Computed values

formula	system	functional	remark	result
a Ga vacancy near the interface of HfO2 on GaAs(110)	5.0 Å into the GaAs from interface 2, the lower (110) face of GaAs against HfO2, at a site bonded to 4 As	TASK	one site in one model; a metastable level in HSE06; the defect moves or rebonds away from this site; the same calculation in HSE06 missed its lab check	defect transition level (+1/0) above EV of GaAs 0.77 eV
interstitial H in the near-interface region of the Al2O3/As-terminated GaAs(001) system	2.4 Å into the GaAs from interface 2, the lower As-terminated (001) face of GaAs against Al2O3, bonded to 1 As at charge +1, bonded to 1 Ga at charge -1	HSE06	one site in one model; a metastable level; its depth differs with its charge; this method missed its lab check	defect transition level (0/-1) above EV of GaAs 0.03 eV; CTL (0/-1) depth below the GaAs CBM 1.22 eV; thermodynamic transition level ε(0/-1) relative to the valence band maximum of amorphous Al2O3 3.68 eV; depth of the (0/-1) defect level below the conduction band edge of amorphous Al2O3 1.76 eV
an As vacancy near the interface of pseudomorphic Al0.25Ga0.75As on GaAs(001)	2.1 Å into the Al0.25Ga0.75As from interface 1, at a site bonded to 1 Al + 3 Ga	TASK	one site in one model; a metastable level in HSE06; not converged with the cell's size; the same calculation in HSE06 missed its lab check	defect transition level (0/-1) above EV of GaAs 0.56 eV; defect transition level (-1/-2) above EV of GaAs 1.10 eV; defect transition level (-2/-3) above EV of GaAs 1.05 eV